Computed values

[r2SCAN meta-GGA] ordered Sc0.5Ga0.5N (space group P2/m): electron band mass = 0.37 mₑ
[r2SCAN meta-GGA] SnPt2S2Te3Se, two-dimensional crystal, uniaxial Δa/a0 = +2.4%, with a the shortest lattice vector: electron band mass = 3.83 mₑ
[DFT (PBE)] zinc-blende BP (space group F-43m): electron band mass = 0.31 mₑ [measured: electron mass 0.67 m_e (zincblende, 300 K)]
[r2SCAN+D3(BJ)] ordered Zr0.5Ti0.5Cl4 (space group P2), +0.5% biaxial strain parallel to (001) (remark: doubtful): electron band mass = 5.75 mₑ